DFT results

Q: What does PBEsol give for a C_{i} center in Ti4GeSi3 (space group P21/m, #11)?
A: The interstitial carbon binding energy is -1.47 eV, the volume change on inserting one C atom is 4.5 Å³ and the change in total magnetic moment of the cell on adding one C atom is 0.00 μ_B.

Q: What does r2SCAN give for the (210) surface of LiYbSb (space group Pnma)?
A: The r2SCAN energy change on adsorption of CH4 without dissociation is -0.22 eV.

Task: estimate the r2SCAN result for the (301) surface of Ni5Rh4 (space group I4/mmm) (remark: on (301), O next to Ni, H to Ni and Rh).
Answer: r2SCAN dissociative adsorption energy of H2O (adjacent fragments) -0.90 eV

Q: What does r2SCAN give for the hafnium chromium boride HfCrB4 (space group Pbam, #55)?
A: The formation enthalpy is -0.69 eV/atom.